DFT results

Within PBEsol (partly with r²SCAN force constants) + T-matrix and Boltzmann transport, a vacancy on the O sublattice of GaInZnO4 [R3m] (ordered cell, site: O, coordination: 3 Ga + 1 Zn, charge: 0, defect conc.: 1E+20 cm-3) (remark: the same calculation in r2SCAN missed its lab check; the real, disordered material conducts heat much less well; a lower structure may have been missed; this charge state may not be the stable one) is found to have a lattice thermal conductivity at 300 K (perpendicular to c) of 21.1 W/(m K) and a lattice thermal conductivity at 300 K (along c) of 17.1 W/(m K).